DFT results

compound, space group, theory, remark, result
CaBi2O5, Cmcm, HSE06 + spin-orbit coupling, -, "undoped Seebeck coefficient (a, 300 K) -1 μV/K; undoped Seebeck coefficient (a, 600 K) -3 μV/K; undoped Seebeck coefficient (a, 900 K) -5 μV/K"
lapieite (NiCuSbS3), -, r²SCAN + spin-orbit coupling, "The undoped crystal's own electrons and holes change the coefficient by 10 μV/K or more up to 10¹⁹ per cm³ at 600 K and up to 10²⁰ at 900 K, and the second set's often at heavier doping and lower temperature too. Those values hang on the gap, and on giving electrons and holes the same relaxation time. r2SCAN usually makes a gap too narrow", "undoped Seebeck coefficient (c, 900 K) -73 μV/K"
ScBa3Te5, "P6_3/mcm, No. 193", r²SCAN + spin-orbit coupling, "The undoped crystal's own electrons and holes change the coefficient by 10 μV/K or more up to 10²⁰ per cm³ at 300 K, up to 10²¹ at 600 K and up to 10²¹ at 900 K, and the second set's often at heavier doping and lower temperature too. Those values, of which some even have their sign reversed, hang on the overlap, and on giving electrons and holes the same relaxation time. r2SCAN can close a real gap. HSE06 gives these bands no gap", "undoped Seebeck coefficient (c, 300 K) -3 μV/K; undoped Seebeck coefficient (c, 900 K) 3 μV/K"
GeAs4Te7, P-3m1, r²SCAN + spin-orbit coupling, "The undoped crystal's own electrons and holes change the coefficient by 10 μV/K or more up to 10¹⁸ per cm³ at 300 K, up to 10¹⁹ at 600 K and up to 10²⁰ at 900 K, and the second set's often at heavier doping and lower temperature too. Those values, of which some even have their sign reversed, hang on the gap, and on giving electrons and holes the same relaxation time. r2SCAN usually makes a gap too narrow", "undoped Seebeck coefficient (a, 300 K) -8 μV/K; undoped Seebeck coefficient (a, 600 K) -14 μV/K; undoped Seebeck coefficient (a, 900 K) -34 μV/K; undoped Seebeck coefficient (c, 300 K) 443 μV/K; undoped Seebeck coefficient (c, 600 K) 223 μV/K"